HNO3Si2 (I-42d); HSE; calculated Eg (direct): 6.03 eV
GaO3Ru (P-1); r²SCAN; ΔHf: -1.4 eV/atom
Ca3Cu5Ti3 (Pmmn), NSP calculation; r²SCAN; mean atomic volume: 20 Å3/atom
CrN3Zn3 (P63/mmc); the learned potential PET-OMATPES, at its own relaxed structure and not DFT's; volume after relaxation with a machine learning potential: 10.86 Å3/atom; ML-potential energy of formation for structures optimised with the same potential: -0.175 eV/atom; energy relative to competing phases from a machine-learning potential at its own optimized geometries: 119 meV atom⁻¹
Co2IrAl4 (P4/mmm); r²SCAN (remark: the magnetic order is undecided); maximum local magnetic moment: 0.46 μB; saturation magnetic polarisation Js: 0.00 T; magnitude of the spin polarization at the Fermi level: 0.00 %; energy of the lowest non-ferromagnetic order relative to the ferromagnetic state: -1 meV per magnetic atom
SiTcTh (P4/nmm); r²SCAN; net spin moment: 0.0 μB/atom
S3Sn (P-1); r2SCAN+rVV10; ΔHf: -0.4 eV/atom
Ba3RuP3 (C2/m); r²SCAN; crystallographic density Dx: 5.08 g/cm3; energy above the convex hull of competing phases: 110 meV atom⁻¹; cohesion energy: 4.32 eV/atom; Fermi-level density of states: 0.17 per eV per atom